Simulation summary

| Compound | Symmetry | Case | Functional | Remark | Result |
|---|---|---|---|---|---|
| trigonal ordered Ge0.25Si0.75 | P3m1 | (11-20) facet, 7.7 Å film, hydrogen-capped | GGA-PBE | - | EA 3.2 eV |
| BaSrNb2O6 | P4/mmm | neutral O vacancy (site 3 of 3), 30-atom cell, from the pure elements | GGA-PBE | doubtful: it includes the strain energy of another functional's geometry | formation enthalpy 6.1 eV |
| tetragonal CHfNTi | P4/mmm | (110) facet, 6.7 Å film | WC | - | electronic density of states near the Fermi level (within about 0.2 eV) 0.314 states/eV per atom |
| α-cristobalite-like CO2 | - | (001) facet, 16.9 Å film | DFT-LDA | - | ionization energy 9.5 eV |
| YAlO3 | R-3c | (11-20) surface, 5.3 Å film | BLYP | doubtful: it includes the strain energy of another functional's geometry | surface energy per unit area 1.0 J/m^2 |
| trigonal MgS3Zn2 | P3m1 | - | PBE0 | - | theoretical widest gap in the density of states around E_F 4.321 eV; theoretical gap between the highest occupied and lowest unoccupied levels 4.321 eV |
| Sn2SSe3 | Pc | sheet, 2 layers | r²SCAN+D3(BJ) | doubtful | ionization energy 6.3 eV |
| RhIrO4 | Cmmm | (010) surface, 9.5 Å film | GGA-PBE | doubtful: it includes the strain energy of another functional's geometry | surface energy per unit area 1.1 J/m^2 |
| rhombohedral Co3Ni2Pt3 | R3m | Cu on the Pt site (next to 3 Ni and 9 Pt), 8.33% Cu | GGA-PBE | - | a 2.654 angstrom; c 50.90 angstrom; mean dopant–neighbour distance over the 12 closest atoms 2.702 angstrom; volumetric strain based on volume per atom -1.070 % |
| tetragonal As3SeZr2 | P4mm | neutral As vacancy (5-fold site), 24-atom cell | SCAN | - | electronic density of states near the Fermi level (within about 0.4 eV) 0.306 states/eV per atom |
| orthorhombic Ag2Li3Mg3 | Amm2 | neutral Mg vacancy (site 2 of 2), 32-atom cell | GGA-PBEsol | - | electronic density of states near the Fermi level (within about 0.4 eV) 0.345 states/eV per atom |
| trigonal ordered Cd0.5Hg0.5S | P3m1 | (11-20) facet, 8.4 Å film | r2SCAN meta-GGA | doubtful: it includes the strain energy of another functional's geometry | surface energy per unit area 0.3 J/m^2 |